Simulation summary

Calculations on a C–vacancy defect pair (C_Si–v_Si) in elemental silicon (charge -1, spin 1/2, about Cs symmetry, nucleus: Si with 3 Si at 2.37 to 2.49 Å, 3.66 Å from the atom with the most spin, mean of 2 alike) with PBEsol on HSE06 geometries (remark: the isotropic part lacks core polarization) yield an isotropic ²⁹Si hyperfine parameter A_iso of -29.2 MHz and a ²⁹Si anisotropic HFCC A_aniso (A∥ = A_iso + 2A_aniso) of -1.90 MHz.
With PBE0-D3(BJ)//ωB97X-D3(BJ), we obtain for the gas-phase dissociative ionization e⁻ + CH2FCHF → CHF=CHF + H⁺ + 2 e⁻ (parent molecule: 1,2-difluoroethyl radical) (remark: not checked against measurements) a 0 K thermochemical limit for the reaction of 15.33 eV.
Calculations on the gas-phase dissociation pyrrole → C4H4N (SMILES C1=C[N]C=C1) + H with r2SCAN-D4//ωB97X-D3(BJ) (remark: not checked against measurements) yield a bond strength (BDE, 0 K) of 3.91 eV.
With optB88-vdW//rev-vdW-DF2, we obtain for the reaction Mo(N(CH3)2)4* → Mo(N(CH3)2)3* + N(CH3)2* on Mo(110) precovered with 3.4 C2H5 per nm² (supercell area of 1.75 nm²) (remark: the same calculation in rev-vdW-DF2 missed its lab check on clean surfaces' barriers) a transition-state energy relative to the adsorbed reactant of 0.53 eV, an Ea,app (from the gas-phase reactant) of -2.10 eV and a transition-state destabilisation relative to the clean surface, both energies referenced to the gas (positive = less stable) of 1.84 eV.
Calculations on an In atom (with a share of the trapped electrons; neighbours O at 2.08, 2.19 and 2.24 Å; nearest metal Zn at 2.59 Å; 1.79 Å from the defect) at an O vacancy (charge 0; the missing O was bonded to 2 In and 1 Zn; nearest metals In at 1.8 Å, Zn at 2.2 Å, In at 2.5 Å, Ga at 3.3 Å and In at 3.6 Å) in low-density amorphous InGaZnO₄ (4.75 g/cm³) with LAK ΔSCF on r2SCAN geometries (remark: not checked against measurements; a learned potential made the glass; includes a lasting rearrangement of the glass) yield an EB(In 3d) − ⟨EB(In 3d, defect-free film)⟩ of -0.10 eV.
Calculations on an In atom (bonded to 5 O at 2.04 to 2.33 Å) in amorphous In-Ga-Zn-O (In:Ga:Zn = 4:1:1) (quenched sample no. 4, free of defects) with HSE06 on r2SCAN geometries (remark: such values missed their lab check, which had only other elements; a learned potential made the glass) yield a quadrupole coupling constant C_Q of ¹¹⁵In of -327 MHz.
With r2SCAN+rVV10//PBE0-D3(BJ), we obtain for the gas-phase reaction Co(iPr-amd)2 → Co(CH3CH(CH3)NC(CH3)NCHCH3)(iPr-amd) + CH3 (iPr-amd: N,N'-diisopropylacetamidinate) (remark: not checked against measurements; a ground state's spin is unsure) a heat of reaction, ΔH, at 298 K of 243.2 kJ mol⁻¹.
Calculations on the reaction O-H* + Ru(EtCp)(NC4H4) → O-Ru(EtCp)* + pyrrole (Ru(EtCp)(NC4H4) = (ethylcyclopentadienyl)(pyrrolyl)ruthenium) on a-HfO₂ (6.7 OH/nm²) (surface cell area 1.19 nm²) with rev-vdW-DF2//r2SCAN+rVV10 (remark: r2SCAN+rVV10 missed its lab check on barriers; one patch of a glass that a learned potential made) yield a reaction barrier from the adsorbed state of 1.56 eV and a ΔE‡ relative to the separated reactants of -0.05 eV.
Calculations on the reaction CH₂(SiH₃)₂(g) + e⁻ → SiH₃CHSiH₃(g) + H⁻(g) (parent molecule: 1,3-disilapropane) with ωB97M-V//ωB97X-D3(BJ) (remark: not checked against measurements) yield a 0 K thermochemical limit for the reaction of 3.44 eV.
With rev-vdW-DF2, we obtain for Si substituting for one Rh atom in the first layer of the Rh(111) surface a vertical position of Si above the clean surface's outermost atoms of -0.13 angstrom, an off-site displacement of Si of 0.13 angstrom, a distance from the silicon atom to its nearest rhodium neighbor of 2.55 angstrom, an atoms-in-molecules (AIM) charge of silicon of 0.55 e and a max. host atom displacement of 0.03 angstrom.
Calculations on the etch step (*O)3SiH + HCl(g) → (*O)2SiHCl + *OH (HCl breaking the Si-O back bond) on α-cristobalite SiO₂(101) surface with 4.9 single silanols/nm² (cell area 1.63 nm²) with r2SCAN+rVV10 yield an equilibrium length of the product's new Si-Cl bond of 2.06 angstrom and an equilibrium length of the product's new O-H bond of 0.96 angstrom.
With LAK on r2SCAN geometries, we obtain for Ce-doped β-Ga₂O₃ (C2/m, 2.5% of Ga sites substituted, 9.5×10²⁰ cm⁻³) (ordered neutral dopants, site CN = 6 (O neighbors), undoped-host lattice (r2SCAN), w/o SOC) (remark: not checked against measurements; dopant states pin the Fermi level, so the carrier count is an estimate) a band velocity relative to the undoped band's (corrected for the array's band folding, conduction band, at the level that 0.5 electrons per dopant would reach) of 0.98, a spectral weight kept by the unfolded band (conduction band, at the level that 0.5 electrons per dopant would reach) of 91 %, a share of the band on Ce (conduction band, at the level that 0.5 electrons per dopant would reach) of 2.3 % and a share of the band on the replaced atom before doping (conduction band, at the level that 0.5 electrons per dopant would reach) of 1.4 %.
With r2SCAN+rVV10, we obtain for InCp adsorbed on hydroxylated wurtzite ZnO(0001), with 5.6 bridging OH per nm² (molecularly adsorbed at 0.92 per nm²) (remark: not checked against measurements; partly dissociated, with a bond stretched by over 18%; the slab has an unscreened polarization field; a bond of the surface opens) an adsorption energy E_ads (negative = exothermic) of -1.40 eV.
Calculations on Zr on Si's site paired with one Si vacancy in ZrSi2 (Cmcm) with r2SCAN (remark: this method missed its lab check on diffusion in compounds) yield an effective energy of formation of the defect at 300 °C, stoichiometric crystal of 4.39 eV.
With HSE06 on r2SCAN+rVV10 geometries, we obtain for O-deficient, Sc-doped monoclinic Hf₀.₅Zr₀.₅O₂ (P21/c), 6.25% of cation sites holding Sc and 1.56% of O sites empty for charge neutrality (polar-phase (001) in-plane lattice, ε∥ = +1%, this phase in its lowest-energy epitaxial orientation, single quasirandom Hf₁₅Zr₁₅Sc₂O₆₃ supercell) (remark: not checked against measurements) a calculated E_gap (counting any defect levels) of 5.1 eV.
With RPBE//rev-vdW-DF2, we obtain for the reaction Hacac* → acac* + H* on Ni/Si-terminated NiSi(111) (Hacac: acetylacetone (enol), acac: acetylacetonate) (remark: not checked against measurements) a reaction energy for separately adsorbed reactants and products of -1.26 eV.
With PBEsol on HSE06 geometries, we obtain for a F–F defect pair (Fᵢ–Fᵢ) in 4H-carborundum (#186) (4H polytype, charge -1, spin 1/2, about Cs symmetry, nucleus: C with 3 Si at 1.81 to 1.86 Å, with the most spin) (remark: this charge is never the stable one) a ¹³C Fermi contact term a of 63.3 MHz, a b(¹³C) (where A∥ = a + 2b) of 62.3 MHz and a Voronoi spin population of the atom of 0.637 electrons.
Calculations on gaseous GeS (name: germanium monosulfide) with ωB97M-V//ωB97X-D3(BJ) yield a Ge 4p character of the added electron's orbital in the geometry-optimised anion of 76 %, a S 3p character of the added electron's orbital in the geometry-optimised anion of 21 % and an rms radius of the added electron's orbital at the anion equilibrium geometry of 2.2 angstrom.
With ωB97M-V//ωB97X-D3(BJ), we obtain for the gas-phase dissociation NiCpH⁻ → NiCp⁻ + H (remark: not checked against measurements; the double hybrid and the other functionals disagree; a ground state's spin is unsure) a ΔE_diss(0 K) of 3.42 eV.
With PBEsol, we obtain for an α-In2Se3-type monolayer of Ga2Se3 (at +4% biaxial strain, in a form with sixfold metals and the middle anion moved along a lattice vector, on the polar form's lattice) (remark: not checked against measurements) a ΔE_tot w.r.t. the polar polymorph of 20.81 meV per 5-atom cell.
Calculations on the gas-phase dissociative electron attachment e⁻ + GeH3(OiPr) → GeH2(OiPr)⁻ + H with ωB97M-V//ωB97X-D3(BJ) (remark: not checked against measurements) yield a 0 K thermochemical limit for the reaction of 1.59 eV.
Calculations on Ta(CH₃)₃* on Si-terminated TaSi₂(101̄2) with rev-vdW-DF2 (remark: the surface itself rearranges) yield a smallest bond length between Ta of the adsorbate and Si of the surface of 2.58 angstrom, a d_min(Ta_ads-Ta_surf) of 2.99 angstrom, a smallest bond length between C of the adsorbate and Ta of the surface of 2.52 angstrom, a smallest bond length between H of the adsorbate and Ta of the surface of 2.20 angstrom and a r_max(Ta–C), adsorbate-internal bonds of 2.26 angstrom.
Calculations on the gas-phase dissociation Se(NHMe)2 → Se(NHMe) + NHMe with ωB97M-V//ωB97X-D3(BJ) (remark: not checked against measurements) yield a bond strength (BDE, 0 K) of 2.08 eV.
With RPBE//rev-vdW-DF2, we obtain for the dissociation of adsorbed AlH(N(CH₃)₃) into adsorbed AlH and adsorbed N(CH₃)₃ on Al-terminated Al₃Ti(110) (remark: this method puts whole depositions too far uphill) a reaction energy for separately adsorbed reactants and products of 0.00 eV.
With TASK on r2SCAN geometries, we obtain for GaAs (F-43m) with N replacing 1.56% of the As atoms (3.4×10²⁰ cm⁻³) (neutral dopants on a regular lattice, r2SCAN cell of the dopant-free crystal, SOC off) (remark: not checked against measurements) an energy of the L-point electron valley measured from the conduction-band edge, without doping of 0.338 eV.
With r2SCAN+rVV10//rev-vdW-DF2, we obtain for solid Sn(hmds)(C7H11N2) (C7H11N2 has SMILES CN(C)Cc1ccc[n-]1) (P21/c phase, molecular solid, 4 formula units in each primitive cell) (remark: the same calculation in rev-vdW-DF2 missed its lab check on differences between like compounds) a static energy of sublimation ΔE_sub, phonons and molecular vibrations excluded of 126.8 kJ mol⁻¹ and a ΔH_sub(298 K) estimated as ΔE_static − 2RT of 121.9 kJ mol⁻¹.
Calculations on Mo(C6H6)2 adsorbed on β-Si₃N₄(0001) with 6.0 OH/nm² and 6.0 NH/nm² (surface cell area 1.50 nm²) with transition-state theory on optB88-vdW//r2SCAN+rVV10 (remark: not checked against measurements; a structure isn't fully relaxed; the slab has a lower form) yield an Arrhenius parameter Ea of molecular desorption at 250 °C of 0.67 eV, a lg(k_des/s⁻¹), molecular desorption, T = 150 °C of 8.6, a lg(k_des/s⁻¹), molecular desorption, T = 250 °C of 10.2, a lg(k_des/s⁻¹), molecular desorption, T = 350 °C of 11.2 and a lg(k_des/s⁻¹), molecular desorption, T = 450 °C of 11.9.
Calculations on the gas-phase protolysis SiH2Cl2 + CH3CH(CH3)OH → SiH2ClOCH(CH3)2 + HCl with ωB97X-D3(BJ) yield a Si-O bond length in the first product (bond formed by the reaction) of 1.63 angstrom, a Mayer bond index for the Si-O bond formed in the first product of 1.21, a Hirshfeld atomic charge of silicon in product 1 of 0.40 e, a H-Cl bond length in the second product (bond formed by the reaction) of 1.28 angstrom and a MBO of the newly formed H–Cl bond in product 2 of 0.99.
With ωB97M-V without VV10//ωB97X-D3(BJ), we obtain for gaseous RuCp(dmpd) (name: (cyclopentadienyl)(2,4-dimethylpentadienyl)ruthenium) a permanent electric dipole moment of 1.28 D.
Calculations on the reaction H* + H* → H2(g) (recombinative desorption) at neighbouring atoms of two dimers in one row (Si-H and Si-H) on H-terminated Si₀.₂₅Ge₀.₇₅(001)-(2×1) (2.51 nm² supercell) with transition-state theory on rev-vdW-DF2//r2SCAN+rVV10 (remark: r2SCAN+rVV10 missed its lab check on barriers; one random arrangement of the alloy) yield a lg(k/s⁻¹) at 300 °C of -4.0, a lg(k/s⁻¹) at 400 °C of -1.3 and a lg(k/s⁻¹) at 500 °C of 0.7.
Calculations on the hcp Ru(0001) / one sheet of graphene / fcc Rh(111) junction (stacking order bottom→top, 13:16:13 surface-cell matching, strains up to 0.8%, each layer's close-packed direction rotated by 14°, then 14°, relative to the one beneath, sheet aligned by its zigzag rows) with r2SCAN+rVV10 (remark: an idealized interface; a layer is distorted or partly rebuilt) yield an interlayer spacing (between the graphene and the upper Rh) of 2.51 Å and a shortest C-Rh distance (between the graphene and the upper Rh) of 2.15 Å.
With HSE06 + Boltzmann transport with a constant relaxation time, we obtain for Ca₃Ag₈ (#229) (at the r2SCAN equilibrium geometry) (remark: the same calculation in r2SCAN missed its lab check on Hall coefficients for a constant mean free path) an ordinary Hall effect (OHE) coefficient at 295 K (weak field, negative for electrons) of -4.49 ×10⁻¹⁰ m³/C.